DFT results

crystal  symmetry  system  theory  remark  result
Cu₂CdSiS₄  #31  substitutional Na on the Cd site (Na_Cd), site fraction 1/4  r2SCAN  doubtful: the moment doesn't fit the electron count, so bands are partly filled on this k-mesh  total magnetization of the cell 0.623 μ_B; largest on-site spin moment 0.053 μ_B
Ba₅Ca  #38  (110) facet, 9.1 Å thick  HSE06  doubtful: it includes the strain energy of another functional's geometry  surface energy 0.32 J/m^2
Mg₇InSn₂  #139  substitutional Bi on the Sn site (Bi_Sn), 25% Bi doping  r2SCAN  -  DOS within ~0.4 eV of E_F 0.271 states/eV per atom
MoSeTe  #164  neutral Te monovacancy (V_Te) (site 2 of 2), 36 atoms per supercell, pure elements as reference  rVV10  -  defect formation enthalpy ΔH_f 2.09 eV
RbCdInCl₆  #149  -  HISS  doubtful  reciprocal of the direction-averaged inverse hole effective mass 6.983 m_e
Ag2CdGeTe3S  P1  -  r2SCAN  -  conduction-band effective mass 0.08 m_e
Ag₂HgSnSe₂Te₂  #5  substitutional Cd on the Ag site (Cd_Ag), site fraction 1/8  r2SCAN  -  energy of substitution -0.49 eV
Sr₂AuSb  #123  neutral Au self-interstitial (Auᵢ), 32-atom supercell  r2SCAN  -  DOS within ~0.4 eV of E_F 0.271 states/eV per atom
Sr₄Zn₂AlSi₅  #187  substitutional Ag on the Zn site (Ag_Zn), site fraction 1/6  OFR2  doubtful: it includes the strain energy of another functional's geometry  energy of substitution 0.34 eV
KAt  #225  (001) facet, 14.4 Å thick  HSE06  -  electron affinity (EA) 2.06 eV
In3GaSe3S  -  Sn substituting for Ga in a sheet, 1 in 4  HSE06  -  computed largest gap near E_F 1.677 eV; computed E_gap (HOMO-LUMO) 0.000 eV
PdNiCuSn  #47  substitutional Ag on the Pd site (Ag_Pd), 25% Ag doping  r2SCAN  -  DOS within ~0.4 eV of E_F 0.439 states/eV per atom
BaSr₃Ir₄  #6  -  PBEsol  -  volume per atom 27.7 Å^3/atom
Ba₃SrTa₂O₉  #164  -  HSE06  -  computed largest gap near E_F 4.936 eV; computed E_gap (HOMO-LUMO) 4.936 eV
Hf₂TaS₄Se₂  #164  -  rVV10  -  DOS within ~0.4 eV of E_F 0.311 states/eV per atom; Voigt–Reuss–Hill shear modulus 25.91 GPa; Young's modulus (Voigt–Reuss–Hill average) 64.03 GPa; C11 131.8 GPa; C12 27.64 GPa; C13 11.75 GPa
GaBP2  Pmc21  neutral Ga interstitial, 32-atom cell, from the pure elements  PET-OMat-S+D3(BJ) (machine-learned potential)  -  defect formation enthalpy ΔH_f 3.29 eV
Ca₂Mg₂Cu  -  (112̄0) slab, thickness ≈ 8 Å, indices referred to the ordered cell  PBEsol  -  unit-cell parameter a 6.119 Å; unit-cell edge length b 8.039 Å; average nearest-neighbor distance ⟨d_NN⟩ 2.782 Å; height difference Δz between the highest and lowest atoms 5.269 Å
SiGe  #12  (001) facet, H-terminated 13.4 Å slab  PBEsol  -  shortest distance between non-H atoms 2.346 Å
NiAs-type PtSn  P63/mmc  Fe substituting for Pt, 1 in 16  PBEsol  -  DOS within ~0.4 eV of E_F 0.398 states/eV per atom; spin polarisation near the Fermi level -12.74 %; largest on-site spin moment 1.813 μ_B
CaMg₃Hg₄As₄  #1  -  PBEsol  doubtful: the cell and its end members may not have kept one structure  mixing energy relative to CaHgAs and MgHgAs in the C2/m structure 44.87 meV per atom
Zr₄As₃  #220  -  PBEsol  -  DOS within ~0.4 eV of E_F 0.620 states/eV per atom
Ru₄Pt₃  #139  -  PBEsol  -  volume per atom 14.0 Å^3/atom
Zr₃Te₂  #139  -  r2SCAN+D3(BJ)  -  unit-cell parameter a 3.747 Å; cell parameter along the c axis 18.08 Å
Mg₂STe  #160  (112̄0) facet, 12.8 Å thick  PBEsol  -  ionization potential 5.57 eV
VO  P4/nmm  (001) surface, 8.9 Å film  PBEsol+U  -  DOS within ~0.2 eV of E_F 0.284 states/eV per atom; spin polarisation near the Fermi level -69.41 %; largest on-site spin moment 2.088 μ_B
Ti₂GaN MAX phase  -  substitutional Hf on the Ti site (Hf_Ti), site fraction 1/16  optB88-vdW  doubtful: it includes the strain energy of another functional's geometry  energy of substitution 0.24 eV
CdZn₄Se₄Te  #119  (100) facet, 8.2 Å thick  mBEEF  doubtful: it includes the strain energy of another functional's geometry  surface energy 0.30 J/m^2
Ag₃Sn  #194  -  r2SCAN  -  DOS within ~0.4 eV of E_F 0.251 states/eV per atom
BeCdGeO₄  #82  -  HSE06  -  computed largest gap near E_F 4.222 eV; computed E_gap (HOMO-LUMO) 4.222 eV
Hf₃Ti₂Pt₃  #193  neutral Pt monovacancy (V_Pt), 32-atom supercell  PBEsol  -  DOS within ~0.4 eV of E_F 1.007 states/eV per atom
In2AlTe4  I-42m  -  HSE06  doubtful: it includes the strain energy of another functional's geometry  heat of formation -0.39 eV/atom
ScNi2AsO6  R3  neutral Ni vacancy (site 2 of 2), 40-atom cell  r2SCAN  -  total magnetization of the cell 0.001 μ_B; largest on-site spin moment 1.607 μ_B